We ran DFT-PBEsol on YCoSi (space group P4/nmm) and found that its volume is 16.8 Å³ per atom.
When Si<sub>5</sub>C (space group P3m1) is calculated with optPBE-vdW, the volume is 17.2 Å³ per atom.
We ran r2SCAN+SOC on Ti2VC2Si (space group P3m1) and found that its volume is 11.4 Å³ per atom.
When Rb<sub>2</sub>NaTeF (space group P4/mmm) is calculated with DFT-PBEsol, the volume is 29.3 Å³ per atom.